At the LDA level, the (110) surface of CsVCl6 in F-43m (10.6 Å film) shows a computed minimum vertical band gap of 0.810 eV.
At the HISS level, a (100)-oriented film of CoPt2Ni (film thickness ca. 9 Å, Miller indices {110} in the underlying tetragonal lattice, Pd substitution at the outermost Pt positions) shows a net magnetic moment μ of 1.02 μB/atom.
According to GGA-PBEsol, C incorporated on the O sublattice (next to 2 Zr) in Ruddlesden-Popper Ba2ZrO4 in I4/mmm, tetragonal (sublattice concentration 1/20) (remark: doubtful: two programs disagree under PBEsol) has a highest spin magnetic moment among all atomic sites of 1.069 μB.
At the GGA-PBEsol level, a (010)-oriented Sc2BiSbO8 surface in Cmmm, orthorhombic (thickness t = 3.5 Å) shows an E_vac − E_VBM of 6.60 eV.
At the HSE level, Mn incorporated on the Ru sublattice in Hf2RuSi2 in C2/m, monoclinic (sublattice concentration 1/6) shows a substitution energy E_sub of 2.67 eV.
At the r²SCAN level, Si incorporated on the P sublattice (8-fold site) in Sr3Cd2P4 in C2/m, monoclinic (sublattice concentration 1/16) shows a substitution energy E_sub of 1.46 eV.
According to HSE, a neutral O vacancy in CrOF3 in P41 (40-atom cell) has a computed largest E_g near the Fermi energy of 2.851 eV, a computed energy of the lowest unoccupied state relative to the highest occupied state of 2.851 eV, a total spin moment m_s of the cell of 10 μB and a highest spin magnetic moment among all atomic sites of 2.435 μB.
At the r²SCAN level, a (001)-oriented film of Ti2Nb (around 13 angstroms thick, outermost titanium swapped out for zirconium) shows a D(E) averaged from about 0.2 eV below to about 0.2 eV above E_F of 1.616 states/eV per atom.
At the PBEsol+D3(BJ) level, a neutral Ga vacancy (site 4 of 5) in Ga5Al2Sb7 in R3m, rhombohedral (supercell of 42 atoms) (remark: doubtful) shows a total spin moment m_s of the cell of 0.998 μB.
At the HSE level, K incorporated on the Sr sublattice in Sr6TiO8 in Fm-3m, cubic (sublattice concentration 1/12) (remark: doubtful: the run may have ended in a false, metastable or unconverged electronic or spin state) shows a computed largest E_g near the Fermi energy of 4.026 eV, a computed energy of the lowest unoccupied state relative to the highest occupied state of 0.000 eV and a highest spin magnetic moment among all atomic sites of 0.201 μB.
At the PET-OMat-S (machine-learned potential) level, B incorporated on the C sublattice (site 2 of 2) in Hf5Ga2C3 in C2/m, monoclinic (sublattice concentration 1/9) shows a substitution energy E_sub of 1.15 eV.
According to r²SCAN, a neutral In antisite on the Sb site (next to 4 In) in InGaPSb in Pmm2, orthorhombic (supercell of 32 atoms) has a mean outward relaxation of the nearest neighbours around the defect of -0.021 Å and a largest host-atom relaxation distance of 0.231 Å.
According to HSE, Ag incorporated on the Ta sublattice (3-fold site) in ε-TaN in P-62m, hexagonal (doped with 16.7% silver) has a D(E) averaged from about 0.4 eV below to about 0.4 eV above E_F of 0.234 states/eV per atom.
According to r²SCAN, a neutral Pd vacancy in Mg4RhPd2Ag in R-3m, rhombohedral (32-atom simulation cell, with respect to the elemental phases) has a defect formation energy of 1.67 eV.
According to r²SCAN, Sb substituting for Zr (site 2 of 2) in Mg2Zr3O8 in C2/m (1 in 6) has a computed largest E_g near the Fermi energy of 2.502 eV and a computed energy of the lowest unoccupied state relative to the highest occupied state of 0.000 eV.
According to GGA-PBEsol, a neutral Cu vacancy (site 1 of 3) in Cu5S4 in I-42m, tetragonal (36-atom host supercell, Cu-rich regime) has a defect formation energy of 0.26 eV.
According to r2SCAN+D3(BJ), a neutral interstitial O atom in Ta5NbAs3P3 in P3m1, trigonal (supercell of 36 atoms) has a D(E) averaged from about 0.4 eV below to about 0.4 eV above E_F of 0.155 states/eV per atom.
According to r²SCAN, TlAlPo2 in I4/mcm, tetragonal has a hole effective mass m_h* harmonically averaged over directions of 0.499 m₀.
According to N12, a (001)-oriented TlPO3 surface in P2_1/c, monoclinic (thickness t = 18.1 Å) (remark: doubtful: it includes the strain energy of another functional's geometry) has a surface energy γ of 0.08 J m-2.
At the r2SCAN-L level, W incorporated on the Pt sublattice in NiAs-type PtSn in P6_3/mmc, hexagonal (sublattice concentration 1/16) shows a D(E) averaged from about 0.4 eV below to about 0.4 eV above E_F of 0.414 states/eV per atom.
According to r²SCAN, a neutral In vacancy (site 3 of 4) in IrIn5 in Pmma (24-atom cell) has a D(E) averaged from about 0.4 eV below to about 0.4 eV above E_F of 0.397 states/eV per atom.
At the r²SCAN level, a (100)-oriented Hf2Rh2Au surface in P4/mbm, tetragonal (thickness t = 3.7 Å) shows an electron work function of 4.53 eV.
At the GGA-PBEsol level, Sr2NiH5 in I4mm, tetragonal shows a D(E) averaged from about 0.2 eV below to about 0.2 eV above E_F of 0.239 states/eV per atom, a polycrystalline shear modulus in the Voigt-Reuss-Hill approximation of 29.20 GPa, an aggregate Young's modulus Y (VRH) of 72.45 GPa, an elastic constant C11 of 76.68 GPa, an elastic constant C12 of 36.41 GPa and an elastic constant C13 of 22.45 GPa.
At the r2SCAN+D3(BJ) level, Hf2SnS4Se2 in Cm shows an E_f of -1.33 eV atom⁻¹.